optB88-vdW predicts that ordered Ge₀.₂₅Si₀.₇₅O₂ [Immm] (under biaxial strain of +1.5% in the (010) plane) has a mean electron effective mass of 0.40 electron masses.

PBEsol+D3(BJ) predicts that a sheet of bismuth sulfide (both in-plane lattice constants changed by +1%) has a mean electron effective mass of 0.30 electron masses.

GGA-PBE predicts that ordered ZnGa₀.₅Al₁.₅O₄ [Cm] has a mean electron effective mass of 0.29 electron masses.

r²SCAN predicts that La₂MgO₄ [I4/mmm] (under biaxial strain of +0.8% in the (001) plane) has a mean electron effective mass of 0.57 electron masses.

GGA-PBE gives a sheet of lithium tetrabromogallate (remark: doubtful) a mean electron effective mass of 0.66 electron masses.

r²SCAN predicts that Y6ScInN8 [C2/m] (+4.5% uniaxial strain along [100], other dimensions held) has a mean electron effective mass of 0.30 electron masses.

GGA-PBE gives ordered Cd₀.₅Zn₀.₅S₀.₈₇₅Se₀.₁₂₅ [P3m1] a mean electron effective mass of 0.14 electron masses.

GGA-PBEsol gives Cd₃Mg₃SeTe₅ [P3m1] a mean electron effective mass of 0.12 electron masses.

PBE+D3 gives AgNa₅F₆ [P2/m] (+1.6% uniaxial strain parallel to [100]) a mean electron effective mass of 0.69 electron masses.

WC gives aluminum niobate [P2/c] a mean electron effective mass of 1.35 electron masses.

revPBE+D3(BJ) predicts that ordered InGa₀.₅Al₀.₅S₃ [P6̄m2] (at 2 GPa) has a mean electron effective mass of 0.12 electron masses.

r²SCAN gives CsCl-type cesium iodide a mean electron effective mass of 0.30 electron masses. Measurements on CsI (Pm-3m) find an electron mass of 0.96 m_e (CsCl type, polaron mass).

r²SCAN gives tin nitride [I4̄3d] a mean electron effective mass of 0.11 electron masses.

PBEsol+U predicts that CuAlAsCl [R3m] (-1.2% biaxial strain in the (0001) plane) has a mean electron effective mass of 0.21 electron masses.

WC gives Sc2InN3 [P-3m1] (on the lattice of Sc2GaN3) a mean electron effective mass of 0.50 electron masses.

PBE+rVV10L gives Al₂NP [P6̄m2] (remark: doubtful: the gap is so narrow that the bands may be inverted) a mean electron effective mass of 0.12 electron masses.

r²SCAN gives ordered Al₀.₇₅Ga₀.₂₅As [P4̄3m] ((111) plane strained biaxially by +4.5%, remaining dimensions unchanged) (remark: doubtful) a mean electron effective mass of 0.08 electron masses.

GLLB-SC predicts that Cd₅PbSe₆ [P3m1] has a mean electron effective mass of 0.20 electron masses.

GGA-PBEsol predicts that Ga₆PAs₅ [Cm] has a mean electron effective mass of 0.04 electron masses.

GGA-PBE gives HfSiC₂ [P6₃mc] (under biaxial strain of +0.8% in the (0001) plane) a mean electron effective mass of 0.32 electron masses.

GGA-PBE gives ordered Ge₀.₁₂₅Si₀.₈₇₅C [R3m] a mean electron effective mass of 0.47 electron masses.

GGA-PBE predicts that a sheet of ordered PbS₀.₅Se₀.₅ (remark: doubtful) has a mean electron effective mass of 0.16 electron masses.

PBEsol+D3 predicts that AlBN₂ [P4̄m2] has a mean electron effective mass of 0.42 electron masses.

AM05 gives Ta₂SrBa₃O₉ [P3̄m1] (remark: doubtful: the result may have an error that comes from the set-up or the analysis) a mean electron effective mass of 0.67 electron masses.

DFT-LDA gives SiGe2N4 [P21/m] (+1% biaxial strain in the (010) plane) a mean electron effective mass of 0.37 electron masses.

r²SCAN+rVV10 predicts that BiAu₂SbS₄ [Cc] has a mean electron effective mass of 1.13 electron masses.

GGA-PBEsol predicts that Al₂GaScO₆ [R3] (+1.5% uniaxial strain parallel to [0001]) has a mean electron effective mass of 0.45 electron masses.

RPBE gives lithium tetrafluoroborate [Cmcm] a mean electron effective mass of 0.73 electron masses.

r²SCAN+SOC predicts that SnHfSrBaO₆ [Pmmm] (-1.6% uniaxial strain parallel to [010]) has a mean electron effective mass of 0.37 electron masses.

GGA-PBEsol gives TlScS₂ [P6₃/mmc] (shear strain of +1.8% between the [0001] and [11̄00] directions) (remark: doubtful) a mean electron effective mass of 0.95 electron masses.

GLLB-SC gives SrPbPI [R3m] (remark: doubtful) a mean electron effective mass of 0.37 electron masses.

MS2 predicts that Ga3AlP4 [Cm] (+2% biaxial strain in the (010) plane) (remark: doubtful) has a mean electron effective mass of 0.35 electron masses.